Simulation summary

| formula | system | functional | remark | single stable charge state over the full range of EF in the Si gap [e] |
|---|---|---|---|---|
| an O vacancy near the interface of Al2O3 on Si(001) | 0.2 Å into the amorphous Al2O3 from interface 1, the upper (001) face of Si against Al2O3 | r2SCAN | one site in one model; shallow levels aren't counted | 0.00 |
| N dangling bond bonded to two Si, close to the interface of Si2N2O on (001) Si | 4.6 Å into the amorphous Si2N2O from interface 1 | r2SCAN | one site in one model; shallow levels aren't counted | -1 |
| O dangling bond (backed by one Si) with added H near the interface of SiO2 on Si(001) (model 4) | 3.1 Å into the amorphous SiO2 from interface 2 | HSE06 | one site in one model; shallow levels aren't counted; a lower structure may be missing | 0.00 |
| O vacancy near an interface of the HfO2/SiO2/Si(110) stack | 2.2 Å into the amorphous SiO2 from interface 2, the first interface of SiO2 with HfO2, at a site bonded to 1 Hf + 1 Si | r2SCAN | one site in one model; shallow levels aren't counted | 0.00 |
| Si4O5N2 on a Si(001) substrate | Si dangling bond (backed by three Si, a centre of the Pb family) with added Cl near the interface, 0.9 Å into the Si from interface 1 | HISS | one site in one model; shallow levels aren't counted; a lower structure may be missing | 0.00 |
| O vacancy close to the Si(001)/HfO2 interface | 0.3 Å into the amorphous HfO2 from interface 1, the upper (001) face of Si against HfO2, at a site bonded to 1 Hf + 2 Si | HISS | one site in one model; shallow levels aren't counted; the defect moves or rebonds away from this site; a nearby site is lower | 0.00 |
| dangling bond on nitrogen bridging two silicon atoms, with hydrogen introduced, near the interface of a Si3N4 film on (001)-oriented Si | 1.4 Å into the amorphous Si3N4 from interface 2 | HSE06 | one site in one model; shallow levels aren't counted; a lower structure may be missing | 0.00 |